First-principles data

According to r2SCAN meta-GGA, BaPdZn3 (space group Pm-3m) has a N(E) within ~0.2 eV of EF of 0.442 states/eV per atom, a Hill-averaged shear modulus GH of 24.50 GPa, an aggregate Young's modulus Y (VRH) of 64.71 GPa, an elastic constant C11 of 149.9 GPa, an elastic constant C12 of 15.34 GPa and an elastic constant C44 of 10.46 GPa.